DFT results

## MgAl2O4 (space group Fd-3m), spinel structure, in tension along [111], other stresses relaxed
GGA-PBEsol results
remark: not checked against measurements
ε<sub>eng</sub> at peak tensile stress: 17.5 %

## ZnS (space group F-43m), in tension along [111], other stresses relaxed
GGA-PBEsol results
remark: not checked against measurements
ε<sub>eng</sub> at peak tensile stress: 15 %

## cadmium(II) sulfide (space group P6<sub>3</sub>mc), wurtzite, uniaxial tension along [10-10], all other stress components relaxed
GGA-PBEsol results
remark: not checked against measurements; the crystal gives way abruptly
ε<sub>eng</sub> at peak tensile stress: 20.6 %

## titanium disilicide (space group P6<sub>2</sub>22), C40 phase, under uniaxial tensile stress along [10-10]
GGA-PBEsol results
remark: not checked against measurements
ε<sub>eng</sub> at peak tensile stress: 15 %

## gallium(III) antimonide (space group F-43m), under uniaxial tension along [221], all other stress components relaxed
RPBE results
remark: not checked against measurements
ε<sub>eng</sub> at peak tensile stress: 17.5 %

## vanadium disilicide (space group P6<sub>2</sub>22), C40 phase, under uniaxial tensile stress along [0001]
RPBE results
remark: not checked against measurements
ε<sub>eng</sub> at peak tensile stress: 20 %

## ZrO2 (space group P42/nmc), tetragonal structure, in tension along [100], other stresses relaxed
GGA-PBEsol results
remark: not checked against measurements; the functionals may not fail in the same way; in r2SCAN an instability sets in before the peak
ε<sub>eng</sub> at peak tensile stress: 35 %

## carborundum (space group P6<sub>3</sub>mc), wurtzite, uniaxial tension along [0001], all other stress components relaxed
r²SCAN results
remark: not checked against measurements
ε<sub>eng</sub> at peak tensile stress: 15 %